Simulation summary

| crystal | space group | system | theory | remark | result | lab value |
|---|---|---|---|---|---|---|
| Fe2Ga3 | P-3m1, trigonal | - | revTPSS | - | atomic volume 14.1 A^3/atom | - |
| CaTa2O6 | Pnma | - | DFT-HSE06 | - | HSE06 conduction-band complexity factor 1.4; HSE06 electron effective mass along the lightest direction 0.89 m_0; HSE06 electron effective mass along the heaviest direction 6.88 m_0; smallest HSE06 direct gap between the first and second conduction bands near the band edge 0.10 eV; assured Fermi surface complexity factor for electrons from HSE06 1.4; assured electron DOS mass mde calculated with the HSE06 hybrid functional 2.02 m_0 | - |
| ordered Cs0.75Na0.25Te | Immm, orthorhombic | - | r2SCAN+rVV10 | - | mass density 4.03 g/cm³; E_compound − E_competing phases 77 meV atom⁻¹; cohesive energy 2.66 eV/atom | - |
| YSc2O4 | Cmcm, orthorhombic | (001)-oriented surface | r2SCAN+rVV10 | - | surface energy per unit area 1.61 J m⁻² | - |
| Ba2PrRuO6 | C2/m, monoclinic | - | r2SCAN+rVV10 | 4f moments left out | net magnetization 0.00 μ_B/atom | - |
| CuMn6(P3O10)(P2O7)2 | P2_1/m, monoclinic | - | r2SCAN+U | - | atomic volume 12.1 A^3/atom | - |
| InGa2As3 | Cc, monoclinic | strontium-for-indium substitution (SrIn) | a hydrogen-like model (on r2SCAN+rVV10's band mass) | a hydrogen-like estimate | acceptor level above the VBM 0.02 eV; ionisation energy of the defect's deepest level with respect to the closer band edge 0.02 eV | - |
| Ba16Co15VO48 | P-1 | - | r2SCAN+U | the magnetic order is undecided | largest atomic magnetic moment 1.42 μB; spontaneous magnetization 0.00 T; min(E_non-FM) − EFM -1 meV per magnetic atom | - |
| frankdicksonite (BaF2) | - | ISPIN = 1 | DFT-r2SCAN | - | mass density 4.90 g/cm³; cohesive energy 5.43 eV/atom | BaF2 (Fm-3m): density 4.89 g/cm³ (undoped), cohesive energy 367.4 kcal/mol, or 5.311 eV per atom |
| MgSc16Ge7Se32 | P-43m, cubic | (100)-oriented surface | DFT-r2SCAN | may be polar | surface energy per unit area 0.56 J m⁻² | - |
| zinc-blende BePo | F-43m, cubic | - | r2SCAN+rVV10 | - | electron effective mass 0.36 m_0 | - |
| LiFeTiO4 | Imma, orthorhombic | - | r2SCANh | - | net magnetization 0.00 μ_B/atom | LiFeTiO4 (spinel, Fd-3m): saturation moment per atom 0.011 μB (not the sample quenched from 1000 C) |